uncovered W(110) substrate, one impact of a neutral 50 eV Ar atom, incidence angle 75° from the surface normal, impact parameters 1.83 and 1.43 Å to two top-layer W atoms, slab at 0 K
functional: r2SCAN molecular dynamics
remark: not checked against measurements; one trajectory, not a mean
number of ruptured substrate bonds in the final configuration: 0.00